Computed values

PBEsol gives PdB (Cmcm) (remark: without LO-TO splitting) a top zone-centre optical mode of 808 cm^-1.